Calculated properties

compound; case; functional; remark; electron-impact TICS at 10 eV [Å²]; electron-impact TICS at 12 eV [Å²]; electron-impact TICS at 15 eV [Å²]; electron-impact TICS at 20 eV [Å²]; electron-impact TICS at 30 eV [Å²]; electron-impact TICS at 50 eV [Å²]
gaseous GeF2(NH2); name: amidodifluorogermanium; binary-encounter-Bethe (BEB) theory on G0W0 levels//ωB97X-D3(BJ); not checked against measurements; 0.0127; 0.163; 0.593; 2.03; 4.51; 6.91
gaseous W(CO)4; name: tetracarbonyltungsten; binary-encounter-Bethe (BEB) theory on G0W0 levels//ωB97X-D3(BJ); not checked against measurements; 0.992; 2.02; 3.37; 6.98; 12.5; 17.2
gaseous IrBr4; name: iridium tetrabromide; binary-encounter-Bethe (BEB) theory on G0W0 levels//ωB97X-D3(BJ); "not checked against measurements; a ground state's spin is unsure"; 0.215; 1.56; 5.34; 11.2; 18.2; 22.9
gaseous MeNH2; name: methylamine; binary-encounter-Bethe (BEB) theory on G0W0 levels//ωB97X-D3(BJ); not checked against measurements; 0.0205; 0.253; 0.694; 1.96; 3.92; 5.61
gaseous ZrCl3(hmds); name: (bis(trimethylsilyl)amido)trichlorozirconium; binary-encounter-Bethe (BEB) theory on Hartree-Fock orbitals with an ωB97M-V threshold; not checked against measurements; 0.0784; 0.391; 3.27; 12.0; 24.3; 34.4
gaseous MoF2Cl; name: chlorodifluoromolybdenum; binary-encounter-Bethe (BEB) theory on G0W0 levels//ωB97X-D3(BJ); not checked against measurements; 0.0241; 0.311; 1.20; 3.41; 6.60; 9.39
gaseous Zr(CH2SiMe3)Cl3; name: trichloro(trimethylsilylmethyl)zirconium; binary-encounter-Bethe (BEB) theory on G0W0 levels//ωB97X-D3(BJ); not checked against measurements; 0.00633; 0.534; 4.23; 11.9; 21.9; 29.3
gaseous InCl2(NHtBu); name: (tert-butylamido)dichloroindium; binary-encounter-Bethe (BEB) theory on G0W0 levels//ωB97X-D3(BJ); not checked against measurements; 0.0852; 0.546; 3.29; 8.92; 16.7; 23.2
gaseous TeMe(SiH3); name: methyl(silyl)tellurium; binary-encounter-Bethe (BEB) theory on G0W0 levels//ωB97X-D3(BJ); not checked against measurements; 0.676; 1.77; 3.86; 7.30; 11.5; 13.8
gaseous RhBr; name: rhodium monobromide; binary-encounter-Bethe (BEB) theory on G0W0 levels//ωB97X-D3(BJ); not checked against measurements; 0.374; 1.50; 3.54; 6.13; 9.16; 11.2
gaseous PH2Ph; name: phenylphosphine; binary-encounter-Bethe (BEB) theory on G0W0 levels//ωB97X-D3(BJ); not checked against measurements; 0.247; 1.29; 3.50; 7.62; 13.5; 17.8